Computed values

AgPd2Sc2 (space group #127), Sc_Ag^{0} center, 30-atom host supercell
functional: optB88-vdW
density of states within about 0.4 eV of the Fermi level: 0.733 states/eV per atom

HfTaSeTeS2 (space group Pm)
functional: rev-vdW-DF2
density of states within about 0.4 eV of the Fermi level: 0.420 states/eV per atom

Ba2AlTe4 (space group P21/m), neutral Te vacancy (site 3 of 3), 28-atom cell
functional: vdW-DF3-opt2
remark: doubtful: the cells may differ in a second way, such as a distortion that only some of them made, so their differences needn't come from the stated change
density of states within about 0.4 eV of the Fermi level: 0.022 states/eV per atom

Be12Mo (space group #139), V_Be^{0} center (10-fold site), 52-atom host supercell
functional: GGA-PBEsol
density of states within about 0.4 eV of the Fermi level: 0.183 states/eV per atom

Cu2MnO5 (space group #12), V_O^{0} center (2-fold site), 32-atom host supercell
functional: HSE06
density of states within about 0.4 eV of the Fermi level: 0.101 states/eV per atom
spin polarisation near the Fermi level: -3.66 %
net spin moment of the cell: 5.999 μB
largest spin moment on one atom: 2.369 μB

Mn5O8 (space group #166), N_O center (3-fold site), on 1 of 16 sublattice sites
functional: r²SCAN
density of states within about 0.4 eV of the Fermi level: 0.267 states/eV per atom
spin polarisation near the Fermi level: 3.69 %
net spin moment of the cell: 35.89 μB
largest spin moment on one atom: 4.261 μB

AsGeRu2Sr (space group #107)
functional: HISS
density of states within about 0.4 eV of the Fermi level: 0.315 states/eV per atom

In6Mg6Sr (space group #12), V_Mg^{0} center (site 2 of 2), 26-atom host supercell
functional: r2SCAN+D3(BJ)
density of states within about 0.4 eV of the Fermi level: 0.389 states/eV per atom

BaY3Ru (space group P63/mmc), neutral Ba vacancy, 30-atom cell
functional: rMS-RPBEl
density of states within about 0.4 eV of the Fermi level: 0.984 states/eV per atom

HfSe5Te5Ti4 (space group #156), V_Ti^{0} center (site 2 of 4), 45-atom host supercell
functional: r2SCAN+D3(BJ)
density of states within about 0.4 eV of the Fermi level: 0.439 states/eV per atom

AlAs3Ga3N (space group #25)
functional: GGA-PBEsol
density of states within about 0.4 eV of the Fermi level: 0.062 states/eV per atom

B2GeTa5 (space group #69), Hf_Ta center (4-fold site), on 1 of 20 sublattice sites
functional: r²SCAN
density of states within about 0.4 eV of the Fermi level: 0.357 states/eV per atom

Ag4Ga3InLa2 (space group #115)
functional: r²SCAN
density of states within about 0.4 eV of the Fermi level: 0.546 states/eV per atom

Au2Cu3Pd3 (space group #47), Ni_Pd center (site 2 of 3), on 1 of 12 sublattice sites
functional: GGA-PBEsol
density of states within about 0.4 eV of the Fermi level: 0.630 states/eV per atom

δ-AuSn (space group #194), Ag_Au center, x_Ag = 12.5%
functional: MS1
density of states within about 0.4 eV of the Fermi level: 0.362 states/eV per atom

MgRuRhSi (space group F-43m)
functional: r2SCAN-L
density of states within about 0.4 eV of the Fermi level: 0.359 states/eV per atom

Mo3Ni (space group Pm-3n), Ta substituting for Mo, 1 in 24
functional: GGA-PBEsol
density of states within about 0.4 eV of the Fermi level: 1.085 states/eV per atom

Ti5Ga2Sn (space group Fmmm), Sb substituting for Sn, 1 in 4
functional: r2SCAN+SOC
density of states within about 0.4 eV of the Fermi level: 1.159 states/eV per atom

Cu6HfZr (space group #25)
functional: HSE06
density of states within about 0.4 eV of the Fermi level: 0.406 states/eV per atom

Ge3Si4Sn5 (space group #6)
functional: GGA-PBEsol
density of states within about 0.4 eV of the Fermi level: 0.127 states/eV per atom

F6HgKLi (space group #149)
functional: GGA-PBEsol
remark: doubtful: the average over energy may be far from the value at the Fermi level itself, and can even change the other way
density of states within about 0.4 eV of the Fermi level: 0.610 states/eV per atom

La5Ir2Sb (space group Fmmm), Bi substituting for Sb, 1 in 4
functional: rMS-RPBEl
density of states within about 0.4 eV of the Fermi level: 0.894 states/eV per atom

Al4CaIrSi2 (space group #123), Ni_Si center, on 1 of 8 sublattice sites
functional: LDA
density of states within about 0.4 eV of the Fermi level: 0.279 states/eV per atom

LaPtNiAl (space group R3m), Ga substituting for Al, 1 in 8
functional: r2SCAN+SOC
density of states within about 0.4 eV of the Fermi level: 0.554 states/eV per atom